DFT results

MnP-type IrSi (Pnma), +4.5% uniaxial strain along [010]
functional: OFR2
density of states within about 0.2 eV of the Fermi energy: 0.523 states/eV per atom
strain-induced change in total energy: 6.440 meV/atom
applied uniaxial stress (σ > 0 for tension): 2.300 GPa

La2NiCuSi4 (Amm2), -1.2% biaxial strain in the (001) plane
functional: r²SCAN
density of states within about 0.2 eV of the Fermi energy: 0.267 states/eV per atom
strain-induced change in total energy: 3.020 meV/atom
mean in-plane stress (negative in compression): -2.203 GPa

Ti3MnFe2 (P4/mmm)
functional: LDA (VWN)
remark: doubtful
density of states within about 0.2 eV of the Fermi energy: 0.742 states/eV per atom
largest local spin magnetic moment μ_spin: 0.001 Bohr magnetons

In3Se4 (R-3m, rhombohedral)
functional: DFT-LDA
density of states within about 0.2 eV of the Fermi energy: 0.165 states/eV per atom

In5N2Sb3 (Imm2, orthorhombic)
functional: MS0
density of states within about 0.2 eV of the Fermi energy: 0.270 states/eV per atom

TiCoCu4 (F-43m, cubic)
functional: GGA-PBEsol
density of states within about 0.2 eV of the Fermi energy: 0.898 states/eV per atom
spin polarization around the Fermi energy: -27.97 %
largest local spin magnetic moment μ_spin: 0.935 Bohr magnetons

Mn3NbFe2 (P4/mmm)
functional: HISS
density of states within about 0.2 eV of the Fermi energy: 0.370 states/eV per atom
spin polarization around the Fermi energy: -14.28 %
largest local spin magnetic moment μ_spin: 4.307 Bohr magnetons

CuIn4 (Im-3m, cubic)
functional: PBEsol+SOC
density of states within about 0.2 eV of the Fermi energy: 0.397 states/eV per atom

Pd3AgCu2Au2 (R3m, rhombohedral), with the lattice vectors of Ni3AgCu2Au2
functional: WC
density of states within about 0.2 eV of the Fermi energy: 0.341 states/eV per atom

Au5Al (P4/mmm, tetragonal), under biaxial strain of +0.8% in the (001) plane
functional: HSE
remark: doubtful: it relaxed to a cell whose proportions differ from the given one's by over 8%
density of states within about 0.2 eV of the Fermi energy: 0.235 states/eV per atom
strain-induced change in total energy: 0.423 meV/atom
mean in-plane stress (negative in compression): 0.689 GPa

Ti3NbMn4 (Pmmm), +2.25% shear strain between [010] and [100]
functional: v2-sregTM
density of states within about 0.2 eV of the Fermi energy: 0.991 states/eV per atom

Hf6NO (R-3, rhombohedral), pressure: 3 GPa
functional: TM
density of states within about 0.2 eV of the Fermi energy: 0.459 states/eV per atom

VMo2S4 (C2/m, monoclinic)
functional: PBEsol+SOC
density of states within about 0.2 eV of the Fermi energy: 0.509 states/eV per atom
largest local spin magnetic moment μ_spin: 1.817 Bohr magnetons
largest absolute orbital contribution to an atom's magnetic moment: 0.005 Bohr magnetons

VRuPdSi3 (Pmm2, orthorhombic), with the lattice vectors of VRuCoSi3
functional: r²SCAN
density of states within about 0.2 eV of the Fermi energy: 0.416 states/eV per atom

Hf3Rh (Cmcm, orthorhombic)
functional: GGA-PBEsol
density of states within about 0.2 eV of the Fermi energy: 0.932 states/eV per atom
G_Hill: 34.28 GPa
Young's modulus E in the Hill approximation: 94.85 GPa
Poisson's ratio (Hill): 0.384
longitudinal wave velocity of the polycrystalline aggregate: 3.633 km/s
shear sound speed (polycrystalline): 1.579 km/s

NiPd3 (Cmmm)
functional: r²SCAN
density of states within about 0.2 eV of the Fermi energy: 0.861 states/eV per atom
mean carrier speed at the Fermi energy: 3.581 10⁵ m/s
spin polarization around the Fermi energy: -57.54 %
G_Hill: 68.02 GPa
Young's modulus E in the Hill approximation: 181.0 GPa
largest local spin magnetic moment μ_spin: 1.173 Bohr magnetons

2H-NbS2 (P63/mmc), +2.25% biaxial strain in the (0001) plane
functional: DFT-LDA
density of states within about 0.2 eV of the Fermi energy: 1.002 states/eV per atom

Pt3Ni3GeSi2 (I-4m2, tetragonal)
functional: GGA-PBEsol
density of states within about 0.2 eV of the Fermi energy: 0.325 states/eV per atom

RuVMo2N2 (Amm2, orthorhombic)
functional: SCAN+rVV10
density of states within about 0.2 eV of the Fermi energy: 0.839 states/eV per atom

TiNb3Co2Si4 (C2, monoclinic)
functional: r²SCAN
density of states within about 0.2 eV of the Fermi energy: 0.688 states/eV per atom
G_Hill: 131.2 GPa
Young's modulus E in the Hill approximation: 326.1 GPa
Poisson's ratio (Hill): 0.242
longitudinal wave velocity of the polycrystalline aggregate: 7.627 km/s
shear sound speed (polycrystalline): 4.448 km/s

Hf2NbSe3Te3 (P3m1, trigonal)
functional: TM
density of states within about 0.2 eV of the Fermi energy: 0.440 states/eV per atom

V5MoC4 (P4/m, tetragonal)
functional: AM05
density of states within about 0.2 eV of the Fermi energy: 0.503 states/eV per atom

Heusler TiNi2Al
functional: GAM
density of states within about 0.2 eV of the Fermi energy: 0.882 states/eV per atom
mean carrier speed at the Fermi energy: 2.770 10⁵ m/s

RuTi3Al4 (P4/mmm, tetragonal), with the lattice vectors of RuCu3Al4
functional: r²SCAN
density of states within about 0.2 eV of the Fermi energy: 0.721 states/eV per atom
C11: 382.0 GPa
C12: 103.8 GPa
C13: 264.1 GPa
C33: 249.0 GPa
C44: 152.2 GPa

Co3Ni (P4/mmm)
functional: HSE
density of states within about 0.2 eV of the Fermi energy: 0.385 states/eV per atom
spin polarization around the Fermi energy: -48.03 %
largest local spin magnetic moment μ_spin: 1.969 Bohr magnetons

Fe3Ni (P63/mmc, hexagonal), pressure: 8 GPa
functional: DFT-LDA
density of states within about 0.2 eV of the Fermi energy: 1.783 states/eV per atom
spin polarization around the Fermi energy: 52.55 %
largest local spin magnetic moment μ_spin: 0.793 Bohr magnetons

GaGe (F-43m), on the lattice of SnGe
functional: r²SCAN
density of states within about 0.2 eV of the Fermi energy: 0.711 states/eV per atom
mean carrier speed at the Fermi energy: 6.417 10⁵ m/s
G_Hill: 7.75 GPa
Young's modulus E in the Hill approximation: 20.15 GPa
C11: 22.35 GPa
C12: 14.03 GPa

LuFeC2 (P4/nmm, tetragonal)
functional: r²SCAN+rVV10
density of states within about 0.2 eV of the Fermi energy: 0.408 states/eV per atom
spin polarization around the Fermi energy: -25.48 %
largest local spin magnetic moment μ_spin: 2.057 Bohr magnetons

ruthenium carbide (Immm, orthorhombic), with the lattice vectors of RuB
functional: DFT-LDA
density of states within about 0.2 eV of the Fermi energy: 0.833 states/eV per atom
mean carrier speed at the Fermi energy: 3.392 10⁵ m/s

Mn4Co2SnSi (P-4m2, tetragonal)
functional: GGA-PBEsol
remark: doubtful
density of states within about 0.2 eV of the Fermi energy: 0.786 states/eV per atom
spin polarization around the Fermi energy: 77.26 %
largest local spin magnetic moment μ_spin: 2.986 Bohr magnetons

SrIr3Ga2 (P6/mmm, hexagonal), strained +2.25% in shear between [1-100] and [11-20]
functional: r²SCAN
remark: doubtful
density of states within about 0.2 eV of the Fermi energy: 0.469 states/eV per atom

Hf4PtPd (P4/mmm, tetragonal), under biaxial strain of +1.5% in the (001) plane
functional: MN12-L
density of states within about 0.2 eV of the Fermi energy: 0.502 states/eV per atom